DFT results

formula	system	functional	remark	largest adsorption-induced change in C-N bond length [Å]
Ta(NMe2)5 adsorbed on bare Ru(0001)	coverage 0.99 × 10¹⁴ cm⁻², molecular state	r²SCAN+rVV10	at best metastable, as a reacted form is lower in r2SCAN+rVV10	0.033
(3-aminopropyl)triethoxysilane adsorbed on hydroxylated monoclinic HfO2(-111), with 2.3 terminal OH and 2.3 bridging OH per nm²	coverage 0.76 × 10¹⁴ cm⁻², molecular state	r²SCAN+rVV10	partly dissociated, with a bond stretched by over 18%; a bond of the surface opens	0.019
Ti(NEtMe)4 adsorbed on bare C54-TiSi2(001)	coverage 0.64 × 10¹⁴ cm⁻², molecular state	r²SCAN+rVV10	partly dissociated, with a bond stretched by over 18%; the thin slab distorts; the surface is metastable, as it has a lower form; at best metastable, as a reacted form is lower in r2SCAN+rVV10; a bond of the surface opens	0.025